First-principles data

Formula	Symmetry	System	Theory	Remark	Result
h-BN	-	defect pair of a C atom occupying a B lattice site and a Mg atom occupying a B lattice site (C_B–Mg_B), at the measured lattice, charge -1, spin 1/2, about C1 symmetry, nucleus: B with 3 N at 1.44 to 1.46 Å, 2.48 Å from the atom with the most spin	HSE06	this charge is never the stable one; in a test radical the isotropic part was over 25% off the all-electron value	principal ¹¹B hyperfine coupling constant of smallest magnitude 0.12 MHz; middle ¹¹B hyperfine tensor eigenvalue (ordered by magnitude) 1.75 MHz; ¹¹B principal hyperfine component Azz (largest in magnitude) 9.35 MHz; core-polarization correction to the ¹¹B Fermi-contact hyperfine coupling -4.71 MHz
MoP	P-6m2	Cd migration by the vacancy mechanism, on Mo's site, paired with a vacancy of Mo	r2SCAN	a structure wasn't relaxed in its final electronic state	QTAIM charge of Cd in the ground-state configuration 0.67 e; magnetic moment of Cd in the lowest-energy state 0 μ_B; relaxation volume in the lowest-energy state 6.9 Å3; nearest cadmium-phosphorus separation in the lowest-energy state 2.57 Å; nearest cadmium-molybdenum separation in the lowest-energy state 3.15 Å